Computed values

Compound  Case  Method  Remark  Result
the reaction SiCl2SiCl3* → SiCl3* + SiCl2* on Sc/Si-terminated ScSi(010) (axes c < a < b)  -  rev-vdW-DF2  this method missed its lab check; a bond is so stretched that an adsorbate may be little more than its pieces; only an estimate, as no saddle converged; further bonds break past the saddle  energy barrier for the surface reaction from the adsorbed initial state 0.33 eV
*AlH2Cl → *AlH2 + *Cl over Cu(111)  -  optB88-vdW//rev-vdW-DF2  the same calculation in rev-vdW-DF2 missed its lab check  energy barrier for the surface reaction from the adsorbed initial state 0.49 eV; apparent activation barrier, referenced to the gas-phase reactant -1.04 eV
*CHCO → *CHC + *O over Mo(110)  -  r²SCAN+rVV10//rev-vdW-DF2  the same calculation in rev-vdW-DF2 missed its lab check  energy barrier for the surface reaction from the adsorbed initial state 0.73 eV
the reaction SiHOCH(CH2N(CH3)2)(CH3)* → dmap* + SiH* on Ni(111)  dmap: 1-dimethylamino-2-propoxide  RPBE//rev-vdW-DF2  -  energy barrier for the surface reaction from the adsorbed initial state 1.17 eV
reaction Rh(CH3C(O)CHC(CH2)O)(acac)* → Rh(acac)* + CH3C(O)CHC(CH2)O* on Si-terminated MnP-type RhSi(011) (axes b < a < c)  acac: acetylacetonate  optB88-vdW//rev-vdW-DF2  the same calculation in rev-vdW-DF2 missed its lab check; the surface itself rearranges; the saddle is mainly another motion than the bond's breaking  energy barrier for the surface reaction from the adsorbed initial state 0.14 eV
the reaction Ru(Cp)* → Ru(cyclo[CCHCHCHCH])* + H* on Ru(10-15)  -  rev-vdW-DF2  this method missed its lab check; the barrier may be far too high, as the path may not begin at the reactant's lowest pose  energy barrier for the surface reaction from the adsorbed initial state 1.00 eV
the reaction (CH3)2NNH2* → N(CH3)2* + NH2* on Ir(111) precovered with 11.6 F per nm²  1.03 nm² cell  r²SCAN+rVV10//rev-vdW-DF2  the same calculation in rev-vdW-DF2 missed its lab check on clean surfaces' barriers  energy barrier for the surface reaction from the adsorbed initial state 0.95 eV; ETS(covered) − ETS(clean), both relative to the gas phase -1.62 eV
Si2H6* decomposition to SiH3SiH2* + H* over Ni/Si-terminated NiSi(111) with 2.6 atoms/nm² of predeposited silicon  A = 1.16 nm²  optB88-vdW//rev-vdW-DF2  the same calculation in rev-vdW-DF2 missed its lab check on clean surfaces' barriers  energy barrier for the surface reaction from the adsorbed initial state 0.33 eV; reverse activation energy relative to the separately adsorbed products 1.08 eV; apparent activation barrier, referenced to the gas-phase reactant -0.15 eV
AlBr3_ads → AlBr2_ads + Br_ads on aluminum-terminated Al3Ta(110)  -  optB88-vdW//rev-vdW-DF2  the same calculation in rev-vdW-DF2 missed its lab check  energy barrier for the surface reaction from the adsorbed initial state 0.37 eV; apparent activation barrier, referenced to the gas-phase reactant -2.03 eV
the reaction cyclo[CCCHCHCH]* → CCHCHCHC* on Al/Ir-terminated IrAl(110)  -  r²SCAN+rVV10//rev-vdW-DF2  the same calculation in rev-vdW-DF2 missed its lab check; the barrier may be too low, as DFT didn't follow the whole path  energy barrier for the surface reaction from the adsorbed initial state 0.86 eV
reaction Ti(Cp)* → Ti(cyclo[CCHCHCHCH])* + H* on Si-terminated TiSi(210) (axes b < c < a)  -  optB88-vdW//rev-vdW-DF2  the same calculation in rev-vdW-DF2 missed its lab check; the barrier may be too low, as DFT didn't follow the whole path  energy barrier for the surface reaction from the adsorbed initial state 1.05 eV
reaction Mo(HN(CH3)2)N* → MoN* + HN(CH3)2* on Mo/N-terminated β-Mo2N(001)  -  RPBE//rev-vdW-DF2  the program warned about an electronic state  energy barrier for the surface reaction from the adsorbed initial state 1.07 eV
CH3C(CH3)N(ads) → CH3CN(ads) + CH3(ads) on mixed-terminated (N/Ti) TiN(100)  -  optB88-vdW//rev-vdW-DF2  the same calculation in rev-vdW-DF2 missed its lab check  energy barrier for the surface reaction from the adsorbed initial state 1.41 eV
reaction SiBr* → Br* + Si* on Mo/Si-terminated tetragonal MoSi2(110)  -  rev-vdW-DF2  this method missed its lab check  energy barrier for the surface reaction from the adsorbed initial state 0.04 eV
reaction Ta((CH3)3CNH)N* → Ta((CH3)3CN)N* + H* on N-terminated ε-TaN(10-11)  -  RPBE//rev-vdW-DF2  the barrier may be too low, as DFT didn't follow the whole path  energy barrier for the surface reaction from the adsorbed initial state 0.44 eV
dissociation of Al(CH3CH(CH2)CH3)Cl2* into AlCl2* and CH3CH(CH2)CH3* on Al-terminated Al3Ti(110)  -  r²SCAN+rVV10//rev-vdW-DF2  the same calculation in rev-vdW-DF2 missed its lab check; the saddle has no imaginary mode on a rigid slab  energy barrier for the surface reaction from the adsorbed initial state 0.44 eV; apparent activation barrier, referenced to the gas-phase reactant -1.55 eV
SiHCl2(a) → SiHCl(a) + Cl(a) on the (110) face of CsCl-prototype RuSi terminated by both Ru and Si  -  RPBE//rev-vdW-DF2  -  energy barrier for the surface reaction from the adsorbed initial state 0.86 eV
*CCHCHCHO → *CCHCHCO + *H over W(110)  -  r²SCAN+rVV10//rev-vdW-DF2  the same calculation in rev-vdW-DF2 missed its lab check  energy barrier for the surface reaction from the adsorbed initial state 0.27 eV
the reaction Pt(acac)2* → Pt(CH3C(O)CHC(CH2)O)(acac)* + H* on Si-terminated PtSi(011) (axes b < a < c)  acac: acetylacetonate  rev-vdW-DF2  this method missed its lab check  energy barrier for the surface reaction from the adsorbed initial state 0.94 eV; apparent activation barrier, referenced to the gas-phase reactant -1.17 eV
SiCl3CH3* → SiCl2CH3* + Cl* on Co/Si-terminated CoSi(100)  -  r²SCAN+rVV10//rev-vdW-DF2  the same calculation in rev-vdW-DF2 missed its lab check; an adsorbed state has a lower form, perhaps behind a barrier; DFT didn't follow the whole path; the slab's lower magnetic state isn't used  energy barrier for the surface reaction from the adsorbed initial state 0.35 eV
the reaction Rh(MeCp)(chd)* → Rh(cyclo[CH2CHCHCHCHCH])(MeCp)* + H* on Rh(211)  chd: 1,3-cyclohexadiene  RPBE//rev-vdW-DF2  DFT didn't follow the whole path  energy barrier for the surface reaction from the adsorbed initial state 0.03 eV; apparent activation barrier, referenced to the gas-phase reactant -0.04 eV
CH3NHC(ads) → CH3NC(ads) + H(ads) on Ni-terminated δ-Ni2Si(100) (axes b < a < c)  -  optB88-vdW//rev-vdW-DF2  the same calculation in rev-vdW-DF2 missed its lab check  energy barrier for the surface reaction from the adsorbed initial state 1.05 eV
reaction CH* → C* + H* on Si-terminated C54-TiSi2(111)  -  r²SCAN+rVV10//rev-vdW-DF2  the same calculation in rev-vdW-DF2 missed its lab check  energy barrier for the surface reaction from the adsorbed initial state 1.28 eV
CH2NH2(ads) → CH2(ads) + NH2(ads) on mixed-terminated (Hf/N) HfN(100)  -  r²SCAN+rVV10//rev-vdW-DF2  the same calculation in rev-vdW-DF2 missed its lab check; the program warned about an electronic state  energy barrier for the surface reaction from the adsorbed initial state 1.01 eV
AlCl4* → AlCl3* + Cl* step on the Al-terminated γ-TiAl(110) slab  -  r²SCAN+rVV10//rev-vdW-DF2  the same calculation in rev-vdW-DF2 missed its lab check; the slab's lower magnetic state isn't used  energy barrier for the surface reaction from the adsorbed initial state 0.03 eV
SiF3I(ads) → SiF2I(ads) + F(ads) on Si-terminated IrSi(011) (axes b < a < c)  -  rev-vdW-DF2  this method missed its lab check; the path may rise further; only an estimate, as no saddle converged; further bonds break past the saddle  energy barrier for the surface reaction from the adsorbed initial state 0.50 eV; apparent activation barrier, referenced to the gas-phase reactant 0.08 eV